Cu4AlSi [P-6m2] by SevenNet-0 (machine-learned potential) → volume per atom 12.5 Å³ per atom